Task: estimate the rev-vdW-DF2 result for MoOF(a) → MoF(a) + O(a) on the Mo(110) surface with a preadsorbed nitrogen density of 7.1 atoms/nm² (in-plane cell area 1.12 nm²) (remark: this method puts whole depositions too far uphill; the layer rearranges into a higher form than its reference, and a lower one may exist).
Answer: ΔE_rxn (species adsorbed separately) -0.63 eV

Q: What does optB88-vdW//r²SCAN+rVV10 give for the reaction C2F3O2* → C2F3O* + O* at a full inhibitor layer of CF3COOH (bound by CF3COOH → C2O2F3* + ½ H2; 6.3 per nm²) on bare Ru(0001) (1.57 nm² cell) (remark: r2SCAN+rVV10 missed its lab check on layers' densities and losses; the products may lie far above their lowest places)?
A: The heat of reaction at the DFT energy level (ΔE), to adsorbed products is 0.90 eV.